DFT results

At the RPBE on rescaled r2SCAN geometries level, an isolated 0.83 nm thick (10-10) slab of hexagonal Al-Ir compound Al3Ir (space group P63/mmc, hexagonal) (7 atomic layers, both faces Al-terminated, 300 K, current along [1-210]) (remark: not checked against measurements) shows a ballistic conductance per width of 3.64 G₀/nm, a ballistic conductance per cross-sectional area of 0.335 ×10¹⁵ S/m², a ratio to the bulk's ballistic conductance per area of 1.29 and a ratio to the bulk's conductivity (at the same constant relaxation time) of 1.47.
According to r2SCAN+rVV10, the band of the C-C stretch of CH bonded to two C and Ru (mixed with the bend of CH bonded to two C and Ru; the 2nd highest in wavenumber of 5 such; 2 modes per cell) at the reacting site after the step RuCp2 → Ru(C5H5)* + C5H5* on clean Ru(0001) surface (1.0 nm² cell) (remark: such values missed their lab check in r2SCAN+rVV10; the product may have lower forms) has a harmonic wavenumber (intensity-weighted mean) of 1300 cm-1 and a harmonic wavenumber with D in place of H of 1245 cm-1.